At the DD-PBE0 level, interstitial H in amorphous InGaZnO4 (cooling rate of 270 × 10¹² K/s) (168-atom model no. 3) (remark: a learned potential made the glass; not checked against measurements) shows a position of the (+1/-1) defect level below the bottom of the conduction band (energetically most favourable site for each charge, hydride centres only at -1) of -0.61 eV and a (+1/-1) charge transition level below the conduction band minimum, between the most stable site of each charge state of -0.33 eV.